| Crystal | Space group | System | Functional | κ_L,a [W/mK] | Phonon thermal conductivity along b [W/mK] | Lattice thermal conductivity along the c axis [W/mK] |
|---|---|---|---|---|---|---|
| CdMo3O12Th | P63/m | temperature: 300 K | r2SCAN | 1.4 | 1.4 | 2.0 |